With r2SCAN+rVV10 on rescaled r2SCAN geometries, we obtain for a neutral C vacancy in VC in Fm-3m (removed C referred to the pure element) (remark: not checked against measurements; run without spin, though r2SCAN would give the crystal moments) a formation enthalpy of -0.5 eV.
Calculations on a neutral N vacancy in MoN in Pnma (removed N referred to the pure element) with r2SCAN+rVV10 on rescaled r2SCAN geometries (remark: not checked against measurements; the defect's cell may have distorted, which slightly raises its energy) yield a formation enthalpy of 2.3 eV.
With DFT-r2SCAN, we obtain for the point defect V_Al⁰ in AlMo₃ in Pm3̄n, No. 223 (μ_Al taken from the elemental phase) (remark: not checked against measurements) a formation enthalpy of 3.8 eV.
Calculations on the point defect V_Al⁰ in Al₂Cu in I4/mcm, No. 140 (μ_Al taken from the elemental phase) with RPBE on rescaled r2SCAN geometries (remark: not checked against measurements) yield a formation enthalpy of 1.3 eV.
With r2SCAN+rVV10 on rescaled r2SCAN geometries, we obtain for the point defect V_Pt⁰ in Pt in Fm3̄m, No. 225 (remark: not checked against measurements; run without spin, though r2SCAN would give the crystal moments) a formation enthalpy of 0.7 eV. Measurements on Pt (Fm-3m) find a vacancy formation energy of 1.51 eV (monovacancy formation enthalpy).
With RPBE on rescaled r2SCAN geometries, we obtain for the point defect V_Zr⁰ in ZrSi₂ in Cmcm, No. 63 (μ_Zr taken from the elemental phase) (remark: not checked against measurements) a formation enthalpy of 3.4 eV.
With DFT-r2SCAN, we obtain for the point defect V_C⁰ in NbC in Fm3̄m, No. 225 (μ_C taken from the elemental phase) (remark: not checked against measurements; the defect's cell may have distorted, which slightly raises its energy) a formation enthalpy of 0.2 eV.
With RPBE on rescaled r2SCAN geometries, we obtain for the point defect V_Ru⁰ in TiRu in Pm3̄m, No. 221 (μ_Ru taken from the elemental phase) (remark: not checked against measurements) a formation enthalpy of 2.5 eV.